{"formula": "thermal atomic layer deposition of Rh on Rh(111) using Rh(CH2CHCH2)(CO)2, O2 and H2, pulsed in that order", "case": "doses: 10 Pa for 2 s then 100 Pa for 10 s then 100 Pa for 10 s, with 5 s purges", "xc": "a mean-field microkinetic model on RPBE//rev-vdW-DF2 (worse than guessing on published processes)", "remark": "this model missed its lab check; depends on steps whose barriers are unknown; the model has no sink for the precursor's carbon, so any that stays limits growth; unlimited, CVD-like growth from an endless supply of gas, with solid C favoured", "net Rh GPC at 300 °C [atoms/nm²]": 67}